Calculated properties

- NH2NH(ads) on CH2CHCH2-precovered Mo(321) with a CH2CHCH2 areal density of 2.7 × 10^14 cm⁻², 1.11 nm² cell: rev-vdW-DF2 closest N(ads)–Mo(surf) contact 2.15 angstrom, longest N-H bond length in the adsorbate 1.03 angstrom, adsorbate N–N bond length 1.44 angstrom